{"compound": "TlICl₆", "space_group": "R3̄m", "method": "WC", "remark": "doubtful", "hole eff. mass (directional harmonic avg.) [m_e]": 1.615}
{"compound": "Ru2CoAl4", "space_group": "P4/mmm", "method": "HSE06", "mean atomic volume [Å3/atom]": 14}
{"compound": "Na₆HgSn₂", "space_group": "C2/m", "method": "MACE-MPA-0 (machine-learned potential)", "remark": "doubtful: it relaxed to a cell whose proportions differ from the given one's by over 8%", "incompressibility [GPa]": 20}
{"compound": "ordered KTaSe₁.₅S₀.₅", "space_group": "P3m1", "method": "PET-OMat-S (machine-learned potential)", "C44 [GPa]": 38.69, "VRH Poisson's ratio": 0.248, "speed of sound (longitudinal, polycrystalline) [km/s]": 4.181, "shear sound speed (polycrystalline) [km/s]": 2.420, "elastic-constant Debye temperature T_D [K]": 284.1}